Calculated properties

r²SCAN + one-dimensional multiphonon theory with HSE06 coupling gives yttrium at the hafnium position in ferroelectric orthorhombic HfO₂ (total spin moment of 1 μB in the 0 charge state and 0 μB in the -1 charge state) (remark: the same atoms are lower as another defect; from an extrapolated curve; near or past the s-wave limit, so it only shows fast capture; such values missed their lab check badly, and real capture can be far faster) a direct multiphonon capture cross-section at 300 K (hole capture at charge -1) of 2.5e-16 cm².

transition-state theory on r²SCAN+rVV10 gives an isolated molybdenum adatom on the (111) surface of iridium subjected to 1.5% tensile biaxial strain (remark: not checked against measurements) a rate per path of hopping in the easiest direction (25 °C) of 230 s⁻¹, a rate per path of hopping in the easiest direction (100 °C) of 25000 s⁻¹, a rate per path of hopping in the easiest direction (250 °C) of 5.5e+06 s⁻¹ and a rate per path of hopping in the easiest direction (400 °C) of 1.1e+08 s⁻¹.

ωB97M-V//ωB97X-D3(BJ) gives the gas-phase O-loss channel [MoO₂ClBr]⁺ → [MoOClBr]⁺ + O (remark: not checked against measurements) a dissociation energy at 0 K of 3.85 eV.

DFT (r2SCAN) gives an O atom (bonded to 3 Ga; 3.36 Å from the defect) at interstitial H (charge +1; as a hydroxyl; nearest metals Ga at 2.4 Å, Ga at 2.6 Å, In at 2.7 Å, Ga at 2.9 Å and Ga at 3.6 Å) in amorphous In-Ga-O with In:Ga = 1:5 (remark: such values missed their lab check; a learned potential made the glass) a quadrupole coupling C_Q of ¹⁷O of 4.80 MHz and a field-gradient asymmetry η of 0.77.

PBEsol on r²SCAN+rVV10 geometries predicts that rutile TiO₂ with 1 Ti replaced by Zr in a supercell of 8 formula units ((110) film, 0% biaxial strain, space group C2/m, ideal rutile axes with a ≤ b) (remark: this method missed its lab check; for one orientation of the dopants) has an optical permittivity along a of 6.83, an optical permittivity along b of 6.83 and an optical permittivity along c of 8.14.

HISS gives a stack of SiO2 on the polar faces of 4H-SiC (model 4) (interface 1, the Si face, (0001), of 4H-SiC against SiO2) (remark: one small model of the interface; the same calculation in HSE06 missed its lab check) a valence band offset (VBM of 4H-SiC less that of amorphous SiO2) of 2.88 eV and a conduction band offset (CBM of amorphous SiO2 less that of 4H-SiC) of 1.99 eV.

PBE0-D3(BJ)//ωB97X-D3(BJ) predicts that the gas-phase dissociative electron attachment e⁻ + ZrCpBr2 → ZrCpBr⁻ + Br (remark: not checked against measurements; a ground state's spin is unsure) has a thermochemical threshold energy at 0 K of 3.51 eV.

hybrid DFT (HSE06) gives an arsenic interstitial defect in Si-I (total spin moment of 1 μB in the 0 charge state and 0 μB in the -1 charge state) (remark: such energies were too low in their lab check) a vertical emission energy if radiative (electron capture at charge 0) of 0.23 eV, a vertical photoionization energy (electron release from charge -1) of 0.49 eV, a vertical emission energy if radiative (hole capture at charge -1) of 0.65 eV and a vertical photoionization energy (hole release from charge 0) of 0.91 eV.